First-principles data

trigonal ordered PbZnSe1.75Te0.25 (space group P3m1)
functional: AM05
remark: doubtful: the gap is so narrow that the bands may be crossed or inverted
calculated band gap Eg: 0.13 eV

orthorhombic GaSCl (space group Amm2), +1.5% biaxial strain in the (001) plane
functional: PET-OMAD-S+D3(BJ) (machine-learned potential)
remark: doubtful: it relaxed to a cell whose proportions differ from the given one's by over 8%
energy relative to the unstrained structure: 2.566 meV atom⁻¹
average in-plane stress (σxx + σyy)/2 (tensile > 0): 1.137 GPa

Sc2TeS (space group R3m), +1% biaxial strain in the (10-10) plane
functional: DFT-PBEsol
energy relative to the unstrained structure: 2.173 meV atom⁻¹
average in-plane stress (σxx + σyy)/2 (tensile > 0): 1.760 GPa

tetragonal Sr2OSe (space group P4/nmm)
functional: DFT-r2SCAN
formation energy from the elements: -2.62 eV/atom

ZrNbO4 (space group I-4m2)
functional: PBEsol+DMFT
highest long-lived on-site d-electron moment in the paramagnetic (PM) phase: 0.599 μ_B
max. d-shell μ_inst: 1.481 μ_B
quasiparticle mass enhancement factor m*/mb: 1.723

orthorhombic C8O4Te2 (space group Pnnm)
functional: r2SCAN+D3(BJ)
remark: doubtful
a-axis lattice constant: 4.245 Å

MgMn2SSe2 (space group Imm2)
functional: DFT-HSE06
remark: not the ground state
net magnetization: 1.67 μ_B/atom

tetragonal Fr2PtH4 (space group I4/mmm)
functional: DFT-PBEsol
remark: without LO-TO splitting
maximum zone-center phonon frequency (no LO-TO splitting): 2051 cm^-1

trigonal Na2IrF6 (space group P-31m), at 5 GPa
functional: r2SCAN+rVV10
largest single-site spin moment (m_max): 0.598 μ_B

HP3-SiS2, at 3 GPa
functional: DFT (LDA)
electron band mass: 0.45 m_e

orthorhombic VMnIrRh (space group Pmmm)
functional: DFT (LDA)
cell volume per atom: 12.5 Å3/atom

rhombohedral Na4AgI5 (space group R-3m)
functional: DFT-PBEsol
mh* (harmonic average over directions): 0.963 m_e